{"formula": "ScTiMn2", "sg": "P4/mmm", "xc": "DFT (r2SCAN)", "remark": "doubtful", "formation energy [eV per atom]": -0.10}
{"formula": "FeSeO", "sg": "P21/c", "case": "-1.2% biaxial strain in the (100) plane", "xc": "DFT (PBEsol)", "calculated direct band gap [eV]": 0.631}
{"formula": "Li6TaBiO8", "sg": "Fmm2", "case": "-3% uniaxial strain along [010], other dimensions held", "xc": "r²SCAN+SOC", "calculated direct band gap [eV]": 2.727}
{"formula": "rubidium silver hafnium telluride Rb2Ag2HfTe4", "sg": "C2/m", "xc": "DFT (r2SCAN)", "min. Hf–1NN distance [angstrom]": 2.921, "distance from hafnium to the furthest atom in its first coordination sphere [angstrom]": 2.963}
{"formula": "intermetallic Ba2Mg6In", "sg": "P-3m1", "xc": "DFT (r2SCAN)", "D_calc [g/cm³]": 3.255, "average nearest-neighbor distance ⟨d_NN⟩ [angstrom]": 3.177, "length of lattice vector a [angstrom]": 6.571, "lattice parameter c [angstrom]": 7.303, "average distance from the Mg site to its 5 nearest neighbors [angstrom]": 3.128}
{"formula": "Ni4Ru3Al", "sg": "Pmmm", "xc": "rMS-RPBEl", "remark": "doubtful: it includes the strain energy of another functional's geometry", "formation energy [eV per atom]": -0.07}
{"formula": "Mg2AgO6I", "sg": "R3", "xc": "SCAN", "strong-absorption edge at α = 10 × 10⁴ cm⁻¹ [eV]": 4.119, "R at 589 nm [%]": 12.62, "n at 589 nm": 2.092, "k at 589 nm": 0.128, "n at 193 nm": 2.012, "k at 193 nm": 0.403}
{"formula": "AlNbO4", "sg": "Cmcm", "xc": "SevenNet-l3i5 (machine-learned potential)", "mean atomic volume [Å3/atom]": 12.3}
{"formula": "intermetallic VNi2", "sg": "I4/mmm", "xc": "r²SCAN+rVV10", "near-Fermi-level density of states (DOS, window half-width ≈ 0.2 eV) [states/eV per atom]": 0.612, "mean Fermi velocity ⟨v_F⟩ [10⁵ m/s]": 2.778}
{"formula": "cesium rubidium chromium fluoride Cs2RbCrF6", "sg": "Fm-3m", "xc": "r²SCAN+rVV10", "calculated bandgap energy [eV]": 3.74}
{"formula": "strontium gallium silicide Sr4GaSi3", "sg": "Pmm2", "case": "+1% uniaxial strain along [001], other dimensions held", "xc": "DFT (PBEsol)", "near-Fermi-level density of states (DOS, window half-width ≈ 0.2 eV) [states/eV per atom]": 0.398, "strain energy E_s [meV atom⁻¹]": 0.524, "σ (uniaxial, tension positive) [GPa]": 0.648}
{"formula": "SrRhO6Cl", "sg": "P312", "xc": "hybrid DFT (HSE06)", "lattice parameter c [angstrom]": 5.309}
{"formula": "intermetallic Ti2TaAl3", "sg": "Cmmm", "xc": "optB88-vdW", "remark": "doubtful: it includes the strain energy of another functional's geometry", "formation energy [eV per atom]": -0.34}
{"formula": "Si2CN4", "sg": "Aea2", "xc": "DFT (r2SCAN)", "mean atomic volume [Å3/atom]": 13.2}
{"formula": "Sb4Te3", "sg": "R-3m", "xc": "MACE-MPA-0 (machine-learned potential)", "remark": "doubtful: it includes the strain energy of another functional's geometry", "formation energy [eV per atom]": -0.10}
{"formula": "intermetallic TiMoCo10", "sg": "R-3", "xc": "SevenNet-l3i5 (machine-learned potential)", "mean atomic volume [Å3/atom]": 11.4}
{"formula": "BaNiF6 (barium hexafluoronickelate(IV))", "sg": "R-3m", "case": "+4.5% biaxial strain in the (0001) plane, other dimensions held", "xc": "r²SCAN-L", "remark": "doubtful", "m_e* [mₑ]": 2.58}
{"formula": "zirconium titanium tin selenide Zr2TiSn2Se10", "sg": "P3m1", "xc": "PET-MAD-S 1.6+D3(BJ) (machine-learned potential)", "remark": "without LO-TO splitting", "ω_max(Γ) [cm^-1]": 283}
{"formula": "Cs2TeCl4Br2", "sg": "I4/mmm", "xc": "DFT (PBEsol)", "orientationally averaged effective hole mass (harmonic average) [mₑ]": 1.454, "Hill shear modulus [GPa]": 6.23, "VRH Young's modulus [GPa]": 15.75, "elastic constant C11 [GPa]": 20.09, "elastic constant C12 [GPa]": 5.46}
{"formula": "Au3NO3Se", "sg": "R3c", "xc": "vdW-DF-cx", "calculated direct band gap [eV]": 0.395}
{"formula": "CaYCu2Ga", "sg": "Imm2", "case": "on the lattice of CaYIr2Ga", "xc": "DFT (PBEsol)", "B_0 [GPa]": 62}
{"formula": "tetragonal barium tungstate", "case": "-3.6% uniaxial strain along [001]", "xc": "GW (G₀W₀@r²SCAN)", "calculated bandgap energy [eV]": 7.16}
{"formula": "PF3 (phosphorus trifluoride)", "sg": "Ama2", "case": "at 2 GPa", "xc": "M06-HF", "calculated direct band gap [eV]": 13.86}
{"formula": "InB3P3As", "sg": "Cm", "xc": "LAK", "remark": "doubtful: it includes the strain energy of another functional's geometry", "formation energy [eV per atom]": 0.08}